Calculated properties

When LiPdGa2 [No. 225] is calculated with PET-OMat-S (machine-learned potential), the wavenumber of the lowest-lying optical phonon at the Brillouin zone centre (negative if imaginary) is 132.9 1/cm.
We ran PET-OMat-S+D3(BJ) (machine-learned potential) on CsInS3 [No. 14] and found that its wavenumber of the lowest-lying optical phonon at the Brillouin zone centre (negative if imaginary) is 27.21 1/cm.
When Mg5S4Se [No. 160] is calculated with PET-MAD-S 1.6 (machine-learned potential), the wavenumber of the lowest-lying optical phonon at the Brillouin zone centre (negative if imaginary) is 44.81 1/cm.
We ran MACE-MPA-0 (machine-learned potential) on GaAlN2 [P-6m2] and found that its wavenumber of the lowest-lying optical phonon at the Brillouin zone centre (negative if imaginary) is -289.6 1/cm.
We ran GFN1-xTB (tight binding) on In7As6Sb [No. 119] and found that its wavenumber of the lowest-lying optical phonon at the Brillouin zone centre (negative if imaginary) is -28.06 1/cm.
When Ge3Si3N8 [P-6] is calculated with PBE, the wavenumber of the lowest-lying optical phonon at the Brillouin zone centre (negative if imaginary) is 137.0 1/cm, the ⟨ε∞⟩ is 4.727, the long-wavelength refractive index n∞ averaged over polarisation directions is 2.174 and the Δn (ne − no) is 0.018.
When Co2NiAl6 [No. 164] is calculated with LDA, the wavenumber of the lowest-lying optical phonon at the Brillouin zone centre (negative if imaginary) is 102.3 1/cm.
We ran PBEsol on RuIrCuNi [No. 99] and found that its wavenumber of the lowest-lying optical phonon at the Brillouin zone centre (negative if imaginary) is 135.5 1/cm.
We ran GFN1-xTB (tight binding) on W2MoS6 [No. 156] (-3% (0001) biaxial strain) (remark: doubtful: it relaxed to a cell whose proportions differ from the given one's by over 8%) and found that its wavenumber of the lowest-lying optical phonon at the Brillouin zone centre (negative if imaginary) is 21.30 1/cm.
When an ultrathin sheet of TaInPCl (under an in-plane biaxial strain of +3%) is calculated with PBE, the wavenumber of the lowest-lying optical phonon at the Brillouin zone centre (negative if imaginary) is 18.19 1/cm.
When Sn3Si2GeO12 [No. 3] (under an applied pressure of 2.5 GPa) is calculated with PET-OMAD-S (machine-learned potential), the wavenumber of the lowest-lying optical phonon at the Brillouin zone centre (negative if imaginary) is 54.62 1/cm.
We ran PBEsol on Al3PAs2 [No. 156] and found that its wavenumber of the lowest-lying optical phonon at the Brillouin zone centre (negative if imaginary) is 65.13 1/cm and its ⟨ε∞⟩ is 9.107.
We ran optB88-vdW on K2NiF4-type Sr2MoO4 and found that its wavenumber of the lowest-lying optical phonon at the Brillouin zone centre (negative if imaginary) is 108.0 1/cm.
When MnCoNi2B4 [No. 6] is calculated with SevenNet-l3i5 (machine-learned potential), the wavenumber of the lowest-lying optical phonon at the Brillouin zone centre (negative if imaginary) is 151.6 1/cm.
We ran SevenNet-0 (machine-learned potential) on CdZnSSe [P3m1] (-2.4% biaxial strain in the (0001) plane) and found that its wavenumber of the lowest-lying optical phonon at the Brillouin zone centre (negative if imaginary) is 49.07 1/cm.
When RuWO5 [No. 38] is calculated with CHGNet 0.3.0 (machine-learned potential), the wavenumber of the lowest-lying optical phonon at the Brillouin zone centre (negative if imaginary) is 68.52 1/cm.
We ran PET-MAD-S 1.6 (machine-learned potential) on PbBPF10 [P-62m] and found that its wavenumber of the lowest-lying optical phonon at the Brillouin zone centre (negative if imaginary) is -63.51 1/cm.
We ran MACE-MPA-0 (machine-learned potential) on IrPtCuAl3 [No. 99] and found that its wavenumber of the lowest-lying optical phonon at the Brillouin zone centre (negative if imaginary) is 63.50 1/cm.
We ran SevenNet-0 (machine-learned potential) on Zr4CP4 [No. 139] and found that its wavenumber of the lowest-lying optical phonon at the Brillouin zone centre (negative if imaginary) is 29.90 1/cm.
When PtIrSi2 [Pmn21] is calculated with MACE-MPA-0 (machine-learned potential), the wavenumber of the lowest-lying optical phonon at the Brillouin zone centre (negative if imaginary) is 52.82 1/cm.
We ran GFN1-xTB (tight binding) on In7AlN8 [No. 6] and found that its wavenumber of the lowest-lying optical phonon at the Brillouin zone centre (negative if imaginary) is 48.48 1/cm.
When NbGa3 [No. 139] (under an applied pressure of 15 GPa) is calculated with MACE-MPA-0 (machine-learned potential), the wavenumber of the lowest-lying optical phonon at the Brillouin zone centre (negative if imaginary) is 115.6 1/cm.
When TaNbN [No. 129] is calculated with PBE, the wavenumber of the lowest-lying optical phonon at the Brillouin zone centre (negative if imaginary) is 95.50 1/cm.
When WNbS3Se [P3m1] is calculated with optB88-vdW, the wavenumber of the lowest-lying optical phonon at the Brillouin zone centre (negative if imaginary) is 23.74 1/cm.
When SiGe3 [No. 187] (+2% uniaxial strain parallel to [1-100]) is calculated with Tersoff (force field), the wavenumber of the lowest-lying optical phonon at the Brillouin zone centre (negative if imaginary) is 74.76 1/cm.
We ran SevenNet-l3i5 (machine-learned potential) on KGaSiO4 [P63] and found that its wavenumber of the lowest-lying optical phonon at the Brillouin zone centre (negative if imaginary) is -31.60 1/cm.
When Al6As5Sb [No. 8] is calculated with GFN1-xTB (tight binding), the wavenumber of the lowest-lying optical phonon at the Brillouin zone centre (negative if imaginary) is -34.83 1/cm.
When B4N3P [P-6m2] is calculated with MACE-MPA-0+D3(BJ) (machine-learned potential), the wavenumber of the lowest-lying optical phonon at the Brillouin zone centre (negative if imaginary) is -516.7 1/cm.
We ran rev-vdW-DF2 on SnPt2S6 [No. 162] and found that its wavenumber of the lowest-lying optical phonon at the Brillouin zone centre (negative if imaginary) is 83.33 1/cm.
When Mg3SSe2 [No. 44] is calculated with LDA (remark: doubtful), the wavenumber of the lowest-lying optical phonon at the Brillouin zone centre (negative if imaginary) is 38.91 1/cm.
We ran PET-OMat-S (machine-learned potential) on TiNb2N3 [No. 164] and found that its wavenumber of the lowest-lying optical phonon at the Brillouin zone centre (negative if imaginary) is 112.7 1/cm.
When Sc5AlN6 [No. 8] is calculated with PET-OMAD-S (machine-learned potential), the wavenumber of the lowest-lying optical phonon at the Brillouin zone centre (negative if imaginary) is 150.0 1/cm.